DFT results

At the PBE0-D3(BJ) level, the gas-phase reaction SbCl2(OtBu) → SbCl2 + OtBu shows a R(Sb-O_LG) in the reactant, LG = leaving group of 1.913 angstrom, a cumulative Wiberg-Mayer bond order of the leaving ligand to the remaining fragment of 0.84, a compliance-based force constant of the bond that breaks of 349 N/m, a Q_Bader(L), L = leaving ligand, reactant geometry of -0.59 e and a vertical electronic dissociation energy (unrelaxed fragments) of 308 kJ/mol.